{"formula": "ScAlN₂", "sg": "R-3m", "case": "-2.4% biaxial strain parallel to (0001), zero out-of-plane strain", "xc": "DFT-PBEsol", "average distance from each atom to its closest neighbor [angstrom]": 2.073, "minimum distance from N to its nearest neighbors [angstrom]": 2.045, "maximum distance from N to its first-shell neighbors [angstrom]": 2.159}
{"formula": "Cu₂Al₃", "sg": "P-3m1", "xc": "WC", "density of states N(E) averaged over approximately EF ± 0.2 eV [states/eV per atom]": 0.247}